Formula & Symmetry & System & Functional & Theoretical band-gap energy [eV] \\
\hline
Fe3Ni & P2/m & - & HSE & 0.00 \\
PtSe5SF2 & P1 & lattice fixed to that of NiSe5SF2 & r²SCAN+rVV10 & 1.09 \\